{"compound": "W7Co6", "space_group": "R-3m", "system": "(10-11) surface, 12.2 Å slab", "method": "EAM (force field)", "surface energy σ [J/m^2]": 2.6}
{"compound": "Zn3Al", "space_group": "R-3m", "system": "(11-20) surface, 4.2 Å slab", "method": "SevenNet-0 (machine-learned potential)", "surface energy σ [J/m^2]": 0.8}
{"compound": "Ca2Cu3O5", "space_group": "Cmmm", "system": "(100) surface, 5.8 Å slab", "method": "HISS", "remark": "doubtful: it includes the strain energy of another functional's geometry", "surface energy σ [J/m^2]": 1.1}
{"compound": "Zr2Ni2GaSb", "space_group": "I-42d", "system": "(110) surface, 4.2 Å film", "method": "MACE-MPA-0 (machine-learned potential)", "surface energy σ [J/m^2]": 1.6}
{"compound": "tetragonal CsAuBr3 perovskite", "space_group": "I4/mmm", "system": "(100) surface, 7.6 Å film", "method": "WC", "remark": "doubtful: it includes the strain energy of another functional's geometry", "surface energy σ [J/m^2]": 0.1}
{"compound": "Mg2Ir2Si", "space_group": "P4/mbm", "system": "(100) surface, 9.1 Å slab", "method": "r2SCAN meta-GGA", "surface energy σ [J/m^2]": 1.9}
{"compound": "Pt4AuSn", "space_group": "P21/m", "system": "(001) surface, 20.8 Å slab", "method": "rMS-RPBEl", "remark": "doubtful: it includes the strain energy of another functional's geometry", "surface energy σ [J/m^2]": 1.1}
{"compound": "KTlCdSnTe4", "space_group": "I222", "system": "(010) surface, 16.8 Å slab", "method": "vdW-DF3-opt2", "remark": "doubtful: it includes the strain energy of another functional's geometry", "surface energy σ [J/m^2]": 0.3}
{"compound": "Ag4Al3", "space_group": "Immm", "system": "(100) surface, 4.6 Å slab", "method": "DFT-LDA", "remark": "doubtful: it includes the strain energy of another functional's geometry", "surface energy σ [J/m^2]": 1.3}
{"compound": "Sr2VN3", "space_group": "C2/c", "system": "(001) surface, 6.1 Å slab", "method": "r2SCAN meta-GGA", "surface energy σ [J/m^2]": 1.0}
{"compound": "Hf4TiC5", "space_group": "I4/m", "system": "(100) surface, 14.4 Å slab", "method": "DFT (PBEsol)", "surface energy σ [J/m^2]": 2.7}
{"compound": "Mg3Pd2Ag3", "space_group": "P-62m", "system": "(10-10) surface, 12.6 Å slab", "method": "mBEEF", "remark": "doubtful: it includes the strain energy of another functional's geometry", "surface energy σ [J/m^2]": 1.2}
{"compound": "WFeIr2", "space_group": "I4/mmm", "system": "(100) surface, 5.7 Å slab", "method": "r2SCAN meta-GGA", "remark": "doubtful: it includes the strain energy of another functional's geometry", "surface energy σ [J/m^2]": 3.3}
{"compound": "CaLa2Te3", "space_group": "P-3m1", "system": "(10-10) surface, 15.5 Å film", "method": "HSE06 hybrid DFT", "remark": "doubtful: it includes the strain energy of another functional's geometry", "surface energy σ [J/m^2]": 0.9}
{"compound": "CaIrNiP2", "space_group": "I-4m2", "system": "(100) surface, 9.9 Å slab", "method": "TM", "remark": "doubtful: it includes the strain energy of another functional's geometry", "surface energy σ [J/m^2]": 1.3}
{"compound": "Mg4Pt2Ag", "space_group": "R-3m", "system": "(10-11) surface, 11.5 Å slab", "method": "TM", "remark": "doubtful: it includes the strain energy of another functional's geometry", "surface energy σ [J/m^2]": 1.4}
{"compound": "ScHfRuCo", "space_group": "F-43m", "system": "(110) surface, 6.7 Å slab", "method": "HSE06 hybrid DFT", "remark": "doubtful: it includes the strain energy of another functional's geometry", "surface energy σ [J/m^2]": 2.4}
{"compound": "BaPt2Ga2", "space_group": "P4/nmm", "system": "(100) surface, 8.9 Å film", "method": "DFT (PBEsol)", "surface energy σ [J/m^2]": 0.9}
{"compound": "Sc4ZrPd5", "space_group": "P4/mmm", "system": "(110) surface, 4.6 Å slab", "method": "DFT (PBEsol)", "surface energy σ [J/m^2]": 1.3}
{"compound": "MoAlN2", "space_group": "P3m1", "system": "(11-20) surface, 6.0 Å film", "method": "SevenNet-l3i5 (machine-learned potential)", "surface energy σ [J/m^2]": 1.2}
{"compound": "Sc6TeO12", "space_group": "R-3", "system": "(10-11) surface, 11.8 Å slab", "method": "TM", "remark": "doubtful: it includes the strain energy of another functional's geometry", "surface energy σ [J/m^2]": 1.7}
{"compound": "Sc6RuGa2", "space_group": "P-62m", "system": "(10-10) surface, 6.6 Å slab", "method": "PET-OMat-S (machine-learned potential)", "surface energy σ [J/m^2]": 1.1}
{"compound": "Rh4PtGa5", "space_group": "P4/mmm", "system": "(101) surface, 8.6 Å slab", "method": "HSE06 hybrid DFT", "remark": "doubtful: it includes the strain energy of another functional's geometry", "surface energy σ [J/m^2]": 1.9}
{"compound": "NbNi4", "space_group": "Imma", "system": "(001) surface, 18.3 Å slab", "method": "MACE-MPA-0 (machine-learned potential)", "surface energy σ [J/m^2]": 2.1}